With binary-encounter-Bethe (BEB) theory on G0W0 levels//ωB97X-D3(BJ), we obtain for gaseous LaH(OEt)2 (name: diethoxohydridolanthanum) (remark: not checked against measurements) a peak electron-impact total ionization cross section (TICS) of 22.7 Å² and an electron ionization (EI) cross-section peak energy of 73 eV.